Computed values

BiGaCl$_{4}$ (C2/c), hole transport / r2SCAN + spin-orbit coupling / Seebeck coefficient S at T = 300 K and doping concentration 1e+18 cm⁻³ 649 μV K⁻¹ / Seebeck coefficient S at T = 300 K and doping concentration 1e+19 cm⁻³ 451 μV K⁻¹ / Seebeck coefficient S at T = 300 K and doping concentration 1e+20 cm⁻³ 264 μV K⁻¹ / Seebeck coefficient S at T = 300 K and doping concentration 1e+21 cm⁻³ 114 μV K⁻¹